crystal & system & theory & remark & thermochemical threshold at 0 K [eV] \\
\hline
the gas-phase dissociative ionization e⁻ + Co(CO)2(NO) → Co(CO)2 + NO⁺ + 2 e⁻ & - & B2GP-PLYP-D3(BJ)//ωB97X-D3(BJ) & not checked against measurements; the double hybrid and the other functionals disagree; spin-contaminated & 9.86 \\
gas-phase reaction e + WO$_{2}$Cl → WO$_{2}$ + Cl⁺ + 2e & - & PBE0-D3(BJ)//ωB97X-D3(BJ) & not checked against measurements & 17.86 \\
the gas-phase ion-pair formation e⁻ + Si(allyl)F3 → SiF3⁻ + allyl⁺ + e⁻ & - & CCSD(T)//ωB97X-D3(BJ) & not checked against measurements & 9.35 \\
gas-phase dissociative ionization e⁻ + GaMe2(NMe3) → GaMe2 + NMe3⁺ + 2 e⁻ & - & r2SCAN-D4//ωB97X-D3(BJ) & not checked against measurements & 8.24 \\
the gas-phase dissociative ionization e⁻ + Cu(NEt2) → Cu⁺ + NEt2 + 2 e⁻ & - & PBE0-D3(BJ)//ωB97X-D3(BJ) & not checked against measurements & 9.79 \\
gas-phase reaction e + GeCl$_{3}$(NH$_{2}$) → NH$_{2}$⁺ + GeCl$_{3}$ + 2e & - & r2SCAN-D4//ωB97X-D3(BJ) & not checked against measurements & 14.37 \\
polar dissociation of an isolated PtF$_{2}$ molecule to PtF⁺ and F⁻ by electron impact & - & PBE0-D3(BJ)//ωB97X-D3(BJ) & not checked against measurements; a ground state's spin is unsure & 11.14 \\
gas-phase dissociative ionization e⁻ + GeCl2(NMe2)2 → GeCl2(NMe2)⁺ + NMe2 + 2 e⁻ & - & r2SCAN-D4//ωB97X-D3(BJ) & not checked against measurements & 10.11 \\
gas-phase ion-pair formation e⁻ + GeH2(py) → GeH(py)⁺ + H⁻ + e⁻ & py: pyridine & PBE0-D3(BJ)//ωB97X-D3(BJ) & not checked against measurements & 8.07 \\
gas-phase DEA reaction ZrI$_{2}$ + e⁻ → ZrI⁻ + I & - & CCSD(T)//ωB97X-D3(BJ) & not checked against measurements & 2.55 \\
the gas-phase dissociative ionization e⁻ + InMe3(CO) → InMe3 + CO⁺ + 2 e⁻ & - & B2GP-PLYP-D3(BJ)//ωB97X-D3(BJ) & not checked against measurements & 14.22 \\
gas-phase ion-pair formation e⁻ + BCl(OMe) → B(OMe)⁺ + Cl⁻ + e⁻ & - & ωB97M-V//ωB97X-D3(BJ) & not checked against measurements & 8.50 \\
neutral loss of PH$_{3}$ on electron ionization of gaseous ScCl$_{3}$(PH$_{3}$) (products: ScCl$_{3}$⁺ + PH$_{3}$ + 2 e⁻) & - & CCSD(T)//ωB97X-D3(BJ) & not checked against measurements & 12.03 \\
neutral loss of CO on electron ionization of gaseous Rh(CO)(PF$_{3}$) (products: Rh(PF$_{3}$)⁺ + CO + 2 e⁻) & - & ωB97M-V//ωB97X-D3(BJ) & not checked against measurements; unsure, as CCSD(T) disagrees & 8.97 \\
gas-phase dissociative ionization e⁻ + AlBr3(py) → AlBr2(py) + Br⁺ + 2 e⁻ & py: pyridine & r2SCAN-D4//ωB97X-D3(BJ) & not checked against measurements & 16.27 \\
the gas-phase ion-pair formation e⁻ + Ru(CO)4 → Ru(CO)3⁻ + CO⁺ + e⁻ & - & PBE0-D3(BJ)//ωB97X-D3(BJ) & not checked against measurements & 13.98 \\